Calculated properties

an N vacancy with added O near the interface of SiO2 on Si3N4, 1.1 Å into the amorphous SiO2 from interface 1
functional: DFT-r2SCAN
remark: one site in one model; the same calculation in HSE06 missed its lab check
(+1/0) charge transition level above the VBM of amorphous Si$_{3}$N$_{4}$: 1.69 eV
(0/-1) charge transition level above the VBM of amorphous Si$_{3}$N$_{4}$: 2.14 eV